Calculated properties

When MgCdZnO3 (P3m1, no. 156) (biaxial ε∥ = -0.5%, (0001) plane) is calculated with DFT-PBEsol (remark: without LO-TO splitting), the top optical phonon is 614 cm⁻¹.
We ran MACE-MPA-0 (machine-learned potential) on PdAuSn6Bi2 (C2, no. 5) (remark: without LO-TO splitting) and found that its top optical phonon is 128 cm⁻¹.
When AuCu3Sb4 (P2/m, no. 10) is calculated with PET-OMAD-S (machine-learned potential) (remark: without LO-TO splitting), the top optical phonon is 223 cm⁻¹.
We ran SevenNet-l3i5 (machine-learned potential) on Ta2Mo2TiC5 (I4/mmm, no. 139) (remark: without LO-TO splitting) and found that its top optical phonon is 714 cm⁻¹.